Simulation summary

Q: What does GGA-PBEsol give for Ti2TaIr [#123]?
A: The volume is 15.6 Å³ per atom.

Task: estimate the r2SCAN+D3(BJ) result for TiSn3S5Te3 [#156].
Answer: energy of formation -0.56 eV per atom